First-principles data

SnO<sub>2</sub> (amorphous), reaction Sn-O + HBr → Sn-Br + H-O of one molecule with one Sn-O bond, after reaction at a single typical 2.17 Å bond, target Sn originally 6-fold coordinated by O, leaving O 3-fold by Sn at 101° and 106° to the bond / r2SCAN+rVV10 (remark: a learned potential made the glass; other bonds change too; the molecule falls apart with no barrier) / distance from the attacked Sn to the leaving O: 3.12 Å / distance from the attacked Sn to the molecule's Br: 2.59 Å / distance from the molecule's Br to the transferred H: 3.34 Å / distance from the leaving O to the transferred H: 0.99 Å
oxygen vacancy near the GeO<sub>2</sub>/Ge(001) interface, 5.1 Å into the amorphous GeO2 from interface 2, total charge 0, reaction: Ge-Ge + HF → Ge-F + H-Ge / HSE06 + transition-state theory with a kT/h prefactor (remark: one path at one site in one model; may include a change elsewhere in the stack; not checked against measurements) / log10 of the zero-point-corrected forward rate per second (at 125 °C): -0.2 / log10 of the zero-point-corrected forward rate per second (at 400 °C): 5.4 / log10 of the zero-point-corrected reverse rate per second (at 125 °C): -12.1 / log10 of the zero-point-corrected reverse rate per second (at 400 °C): -1.7